Computed values

* OsAsSe [No. 14]: HSE06 theoretical Eg 1.91 eV
* CaY7Bi2Se6 [No. 225]: r²SCAN+rVV10 reflectance difference between polarizations at 555 nm 0 points
* InTi5N4 [No. 194]: r2SCAN bulk modulus B0 213 GPa
* ReGaGe [I4mm]: r²SCAN+rVV10 calculated density 12.73 g/cc, E_coh 5.10 eV per atom